Calculated properties

We ran DFT (PBEsol) on W₃Ti₂Si₂C₇ (space group R3m) (under 6 GPa) (remark: doubtful: the average over energy may be far from the value at the Fermi level itself, and can even change the other way) and found that its density of states within about 0.4 eV of the Fermi energy is 0.394 states/eV per atom. When In6GaAs7 (space group R3) is calculated with DFT (PBEsol), the elastic stiffness c44 is 24.47 GPa, the Poisson's ratio (Hill) is 0.291, the Vickers hardness HV from an empirical formula is 4.194 GPa, the polycrystalline longitudinal elastic wave velocity vl is 4.115 km s⁻¹, the polycrystalline shear wave velocity is 2.234 km s⁻¹ and the Debye characteristic temperature from elastic data is 246.3 K.